DFT results

ZrSiO4 (I41/amd), Ce on Si's site by DD-RSH-CAM (remark: this charge state isn't settled) → nearest-neighbor Ce-O distance (charge state -4) 2.13 Å, off-center displacement of Ce (charge state -4) 1.02 Å